DFT results

crystal & case & theory & remark & NQCC C_Q for ¹⁷O [MHz] \\
\hline
amorphous In-Ga-Zn-O (In:Ga:Zn = 2:1:3) & O atom (bonded to 2 In and 2 Zn; 3.79 Å from the defect) at an O vacancy (charge 0; the missing O was bonded to 2 In and 2 Zn; nearest metals Zn at 1.4 Å, In at 1.8 Å, Zn at 1.9 Å, In at 2.5 Å and In at 3.5 Å) & HSE06 on r2SCAN geometries & such values missed their lab check; a learned potential made the glass & 2.45 \\
amorphous ternary oxide containing indium and gallium in a mole ratio of 2 to 1 & O atom (bonded to 4 In at 2.11 to 2.26 Å), non-defective cell, melt-quench realization 8 & LAK on r2SCAN geometries & such values missed their lab check; a learned potential made the glass & -2.30 \\